Simulation summary

At the r2SCAN level, the Mg_Hf–W_Hf center in HfZrO4 (HZO) [Pc] (ferroelectric orthorhombic phase with alternating (001) planes of Hf and Zr, q = 0) shows a net Bader charge of one oxygen atom located 3.0 Å from the centre of the defect of -1.33 e, a net Bader charge of one oxygen atom located 3.2 Å from the centre of the defect of -1.25 e, a net Bader charge of one oxygen atom located 3.7 Å from the centre of the defect of -1.24 e, a net Bader charge of one oxygen atom located 3.8 Å from the centre of the defect of -1.36 e, an O Bader charge (mean of 2 atoms, 3.9 Å from defect centre) of -1.31 e and a net Bader charge of one oxygen atom located 4.1 Å from the centre of the defect of -1.32 e.
According to r2SCAN, a single Cl atom inserted into amorphous Ru37Ta37N26 (in one cell, at the highest saddle of the easiest endless path, with nearby atoms Ru 2.25, Ru 2.26, Ru 2.33, Ru 2.37, Ru 2.44, Ta 2.47 Å away, without zero-point energy) (remark: not checked against measurements; a site's energy may be too low, if the glass itself settled; a most stable site has a host atom moved to another place, and a lower one may have been missed; an unconverged hop may be higher; for H in metallic glasses such barriers are mostly above the measured ones; a learned potential made the glass) has a diffusion barrier of 3.55 eV.
According to PBEsol ΔSCF on r2SCAN+rVV10 geometries, a surface W atom (bonded to 10 W, and to C of the adsorbate; 0.1 Å above the adsorbate-free surface's top heavy atom; one of 3 alike) beside the adsorbed product of the step Co(C5H5)(CO)* → Co(C5H5)* + CO* (earlier: CoCp(CO)2 dissociates at its bond to CO) on bare W(110) (coverage 0.88 per nm²) (remark: its lab check passed, but had no case like this; the product may have lower forms) has an E_B(W 4f7/2) (E_F = 0, calibrated to one experimental line) of 31.20 eV and a W 4f7/2 core-level shift with respect to the substrate line of -0.19 eV.
At the r2SCAN on r2SCAN+rVV10 geometries level, a Cl atom (bonded to Al of the surface) of the adsorbed product of the step TaCl5 → TaCl4* + Cl* on clean Al(111) (0.91 nm⁻² coverage) (remark: the product may have lower forms) shows a ground-state q_Bader(Cl) of -0.82 e, a Cl Bader charge (core-hole state, incl. hole charge) of -0.09 e and an adsorbate's uptake of Bader electrons in response to core ionisation (overstates the charge transfer) of 0.44.
At the HSE06 level, an Ag_In center in c-indium oxide (6-coordinate In site, mean In–O bond length 2.18 Å, spin-only moments 1 μB (charge +1) and 0 μB (charge 0), charge 0 in a higher-lying local minimum) (remark: a lower electronic state was found; the host also self-traps holes; such barriers missed their lab check, and real ones can be far lower) shows an E_b (Marcus), hole capture, q = 0 of 0.01 eV.
At the HSE06 level, the F_O–Y_Zr center in zircon-type ZrSiO4 (charge +1, spin 1/2, about C1 symmetry, nucleus: Si with 4 O at 1.62 to 1.66 Å, 3.03 Å from the atom with the most spin) (remark: the isotropic part lacks core polarization) shows a ²⁹Si HFC A_xx (principal value of smallest magnitude) of 11.3 MHz, a ²⁹Si A-tensor principal component of second-largest magnitude of 12.9 MHz and a ²⁹Si principal hyperfine coupling constant of largest magnitude of 13.1 MHz.
According to LC-ωPBE-D3(BJ)/SMD//B3LYP-D4, the aqueous cleavage of the Si-O bond of Si(CH3)(OH)2-OSiH3 (a cluster model of a low-k organosilicate) by water (helped by F⁻) (explicit solvation by 3 further H2O, 1 mol dm⁻³ etchant, by an associative mechanism) (remark: this method missed its lab check) has an activation free energy at 25 °C (largest rise from the reactants or any earlier minimum) of 91.2 kJ mol⁻¹ and a log10 of the Eyring rate constant per bond (s⁻¹) at 25 °C and 1 M etchant of -3.2.
At the ωB97M-V//ωB97X-D3(BJ) level, the gas-phase dissociation Zr(SiH3)(NMe2)3⁺ → Zr(NMe2)3 + SiH3⁺ (remark: not checked against measurements) shows a dissociation energy D_0 of 3.61 eV.
According to rev-vdW-DF2 on r2SCAN+rVV10 geometries, one H2O molecule on free-standing graphene with a hexagonal pore made by removing one C6 ring (remark: r2SCAN+rVV10 missed its lab check on the few such cases measured; one such state, which may not be the lowest) has an E(dissociated, chemisorbed) − E(free gas + sheet) of -7.56 eV.
According to RPBE, Al3Sc (scandium trialuminide) [Pm-3m] (L12 structure, P = 4 GPa held constant, [111] uniaxial tension, other stresses relaxed, stress and strain zeroed at the hydrostatic state) (remark: past the first instability in r2SCAN) has a true stress at 17.5% tensile strain of 17.0 GPa, a true stress at 20% tensile strain of 17.4 GPa, a true stress at 22.5% tensile strain of 17.6 GPa, a true stress at 25% tensile strain of 17.8 GPa, a true stress at 27.5% tensile strain of 18.0 GPa and a true stress at 30% tensile strain of 18.0 GPa.
At the LAK on r2SCAN geometries level, an O atom (bonded to 1 Ga and 2 Zn; 3.35 Å from the defect) at interstitial H (charge +1; as a hydroxyl; nearest metals Ga at 2.4 Å, Zn at 2.5 Å, Ga at 2.6 Å, Ga at 3.0 Å and Ga at 3.1 Å) in amorphous GaZnO_x (Ga/Zn = 2/1) (remark: such values missed their lab check; a learned potential made the glass; the sign means little, as η is near 1) shows a ¹⁷O quadrupolar coupling constant C_Q of 4.65 MHz.
At the harmonic transition-state theory on rev-vdW-DF2 level, dissociation of adsorbed N2H4 into 2 adsorbed NH2 on Ru(0001) at a Cl precoverage of 5.9 nm⁻² (slab area 1.02 × 10⁻¹⁴ cm² per cell) (remark: this method missed its lab check on clean surfaces' barriers) shows a log10 of the rate constant of the forward reaction in s⁻¹ at 200 °C of 8.9, a log10 of the rate constant of the forward reaction in s⁻¹ at 300 °C of 9.7, a log10 of the rate constant of the forward reaction in s⁻¹ at 400 °C of 10.2 and a log10 of the reverse rate constant in s⁻¹ at 300 °C, per site at unit coverages of -0.5.
According to r2SCAN, cleavage through a sheet of Y on Ir sites in the (111) plane of Ir (iridium) [Fm-3m] (Y coverage 3.91 atoms nm⁻² or 1 per 4 primitive 1×1 cells, no net cell charge, cleavage through a 2.22 Å interlayer gap, Y on the relaxed free surface after separation) has a q_Bader(Y) of 1.74 e, a minimum Y-Ir distance of 2.854 Å and a z(Y) − z(topmost host atom) of 0.87 Å.
At the HSE06 ΔSCF on r2SCAN geometries level, the In_Ga–Vac_Ga center in wurtzite gallium nitride (charge -3, atom: N with 2 Ga at 1.84 Å and 1 In at 2.03 Å, 2.0 Å from the defect) (remark: such values missed their lab check) shows a N 1s core-level shift (CLS) referenced to the ideal bulk crystal of -2.71 eV.
According to PBEsol, randomly placed Ti atoms on Ni sites in NiSi (nickel monosilicide) [Pnma] (6% of Ni sites, equivalent to 3.1 per 100 total lattice sites) has a closest Ti···Ti contact of 2.62 Å, a shortest Ti–Ni distance of 2.53 Å, a shortest Ti–Si distance of 2.40 Å, a closest Ni···Ni contact of 2.52 Å, a shortest Ni–Si distance of 2.21 Å and a closest Si···Si contact of 2.35 Å.
According to rev-vdW-DF2, cyclo-CH2CH2CHCHCH adsorbed on the Al/Ru-terminated RuAl(110) surface has a nearest surface Ru distance from adsorbate C of 2.12 Å, a nearest surface Ru distance from adsorbate H of 1.96 Å, a largest C-C bond length inside the adsorbate of 1.55 Å and a d_C–H of the adsorbed species of 1.16 Å.